compound	case	theory	remark	result
thermal ALD of CuAl2 on Al-terminated θ-CuAl2(001) from [Cu(iPr-amd)]2, then Al(CH3)3	doses: 10 Pa for 2 s then 100 Pa for 10 s, with 5 s purges, iPr-amd: N,N'-diisopropylacetamidinate	a mean-field microkinetic model on r2SCAN+rVV10//rev-vdW-DF2 (worse than guessing on published processes)	this model missed its lab check; the precursor already loosens a ligand as it lands; the model has no sink for the precursor's carbon, so any that stays limits growth; saturation is unsure, as dense layers rebuild the surface; no growth of CuAl2, with solid C favoured; that may be false, as this functional puts deposition too far uphill	net GPC (Al, 200 °C) 0.00 atoms/nm²; net GPC (Cu, 200 °C) 0.00 atoms/nm²
Cl-covered Si(001)-2×1	reaction SiH2(g) + Cl* → SiH2Cl* (insertion in a surface bond) at a surface Ge atom next to Si, 2.36 nm² cell	transition-state theory on RPBE//r2SCAN+rVV10	not checked against measurements; a higher saddle may lie on the way; a lower path may exist; a structure isn't fully relaxed	log10(rate/s⁻¹) per free site from the gas at 1 Torr, 600 °C 1.6; log10(rate/s⁻¹) per free site from the gas at 1 Torr, 800 °C 1.7; log10(rate/s⁻¹) per free site from the gas at 1 Torr, 1000 °C 1.8
O-site vacancy in amorphous quaternary In–Ga–Zn–O, In:Ga:Zn = 1:1:4	model 5 (156 atoms/cell)	r2SCAN + transition-state theory	a learned potential made the glass; not checked against measurements; corrected for the glass's own relaxation	log10 D_eff [cm²/s] (T = 100 °C, EF = CBM, trapping at q = 0) -18.4; log10 D_eff [cm²/s] (T = 200 °C, EF = CBM, trapping at q = 0) -14.9; log10 D_eff [cm²/s] (T = 300 °C, EF = CBM, trapping at q = 0) -12.6; log10 D_eff [cm²/s] (T = 400 °C, EF = CBM, trapping at q = 0) -11.0
alpha-quartz silicon dioxide	Mg at the Si position neighboring Sn at the Si position, M_tot = 2 μ_B at q = +2, M_tot = 1 μ_B at q = +1, metastable state at q = +1	HISS	it has rearranged away from the named sites; the same atoms are lower as another defect; such values missed their lab check	emission FWHM at 0 K for electron capture in charge state +2 0.67 eV
neutral Be atom interacting with a neutral Sc atom in vacuum	lowest state identified, atoms colliding head-on, vs. initial relative kinetic energy	scalar-relativistic MP2	not checked against measurements	distance of closest approach at 30 eV 0.950 Å; distance of closest approach at 100 eV 0.692 Å; distance of closest approach at 300 eV 0.460 Å; distance of closest approach at 1000 eV 0.2815 Å; distance of closest approach at 3000 eV 0.1595 Å
clean α-Al2O3(0001)	etch step Cl2(g) → Cl (on 1 Al) + Cl (on 1 O) (Cl2 breaking its Cl-Cl bond), 1.37 nm² surface cell	HSE06-D3(BJ)//r2SCAN+rVV10	not checked against measurements	ΔE_ads before reaction (negative if bound) -0.57 eV; reaction energy relative to the separated reactants -0.97 eV
Σ59 (7-13)[11-2] symmetric tilt grain boundary in rock-salt TiN	-	RPBE	not checked against measurements	GB energy 1.982 J m-2
hcp Ru(0001) / ScAl(110) (CsCl type) junction	stack given from the bottom upwards, 10:4 matched surface cells, coherency strain up to 0.9%, azimuthal misorientation 6° between successive crystals' close-packed rows	LAK + Landauer transport	the same calculation in r2SCAN missed its lab check on sharp joins of pure metals; an idealized interface	specific resistance 2.88 fΩ m²; mean electron reflectance for upward incidence from the lower Ru 86.8 %; average reflection probability of electrons arriving from the overlying ScAl 41.0 %; area-normalised Landauer conductance, G/A 0.2219 ×10¹⁵ S/m²